Calculated properties

| Crystal | System | Method | Result |
|---|---|---|---|
| Ti(NMe2)4 adsorbed on bare Ta(110) | coverage 0.81 per nm², intact | r2SCAN+rVV10 | shortest bond length between an C atom of the adsorbate and an Ta atom of the surface 2.79 Å; shortest bond length between an H atom of the adsorbate and an Ta atom of the surface 2.30 Å; shortest bond length between an N atom of the adsorbate and an Ta atom of the surface 2.22 Å; largest change in Ti-N bond length on adsorption 0.183 Å; largest change in C-N bond length on adsorption 0.035 Å; largest change in C-H bond length on adsorption 0.020 Å |
| HCHO adsorbed on N-terminated ε-TaN(10-11) | - | rev-vdW-DF2 | closest C(ads)–Ta(surf) contact 2.24 Å; closest O(ads)–Ta(surf) contact 2.07 Å; C–H bond length in the adsorbate 1.10 Å; C–O bond length in the adsorbate 1.44 Å |